{"formula": "Ca3Ag2In4", "sg": "C2/m, No. 12", "xc": "r2SCAN", "average Ca Bader charge [e]": 1.37, "average Ag Bader charge [e]": -0.84, "average In Bader charge [e]": -0.61}
{"formula": "PrCuCd", "sg": "P-62m, No. 189", "xc": "r2SCAN", "reflectance at 450 nm [%]": 51, "reflectance at 550 nm [%]": 58, "reflectance at 633 nm [%]": 56, "reflectance at 650 nm [%]": 55}
{"formula": "Ba2GdNpO6", "sg": "Fm-3m", "case": "237Np Mössbauer spectrum", "xc": "r2SCAN", "chemical isomer shift of neptunium with respect to NpAl2 [mm/s]": -41}
{"formula": "C3H4N6O", "sg": "P21/c, No. 14", "xc": "r2SCAN+rVV10", "average C Bader charge [e]": 0.74, "average H Bader charge [e]": 0.12, "average O Bader charge [e]": -0.53, "average N Bader charge [e]": -0.36}
{"formula": "NaCl-type TbAs", "xc": "r2SCAN", "Im ε_inter at ħω = 0.5 eV": 1.3, "Im ε_inter at ħω = 0.75 eV": 2.2, "Im ε_inter at ħω = 1 eV": 9.6, "Im ε_inter at ħω = 1.25 eV": 11, "Im ε_inter at ħω = 1.5 eV": 13, "Im ε_inter at ħω = 2 eV": 10}
{"formula": "Ca2HfRh4As3", "sg": "P-4m2, No. 115", "xc": "r2SCAN", "average Ca Bader charge [e]": 1.40, "average Hf Bader charge [e]": 1.57, "average Rh Bader charge [e]": -0.71, "average As Bader charge [e]": -0.51}
{"formula": "Co3SnO8", "sg": "P63mc, No. 186", "xc": "r2SCAN+U", "average volume per atom [Å^3/atom]": 10}
{"formula": "CaYPt2P2", "sg": "P-3m1, No. 164", "xc": "r2SCAN", "wavelength of the dip in reflectivity [nm]": 410, "reflectance at the local minimum of the reflection spectrum [%]": 27}
{"formula": "C14H15FeNO2", "sg": "P21, No. 4", "xc": "HSE06", "calculated smallest direct band-gap energy E_g,dir [eV]": 4.62, "calculated electronic band gap E_g with SOC included [eV]": 4.58}
{"formula": "PdIr2S4", "sg": "Pnma, No. 62", "xc": "r2SCAN", "r2SCAN band gap without spin-orbit coupling [eV]": 0.50}
{"formula": "Ag5BiS4", "sg": "Immm, No. 71", "xc": "r2SCAN", "valence-band separation E_v1 − E_v2 [eV]": 0.59}
{"formula": "CsK2Na3Br6", "sg": "C2/m", "xc": "r2SCAN+rVV10", "electron density-of-states effective mass [m0]": 0.36, "N_c at room temperature [per cm³]": 5.4e+18, "splitting between the lowest and second-lowest conduction bands [eV]": 0.94, "hole effective mass m_h* [m0]": 2.5, "effective hole mass for density of states calculations [m0]": 4.5, "effective DOS N_v (T = 300 K) [per cm³]": 2.4e+20}